DFT results

According to rev-vdW-DF2, an ordered monolayer of the phosphonic acid C4H11O3P (R-PO(OH)2 → RPO3* + H2, R = butyl) on bare Au(111) (3.92 molecules per nm², 2 per cell) (remark: without the herringbone reconstruction) has a no. of gauche bonds in tails of 0 per cell, a mean molecule–substrate bond count of 3 per molecule and a mean O_ads–Au_surf bond length of 2.14 Å.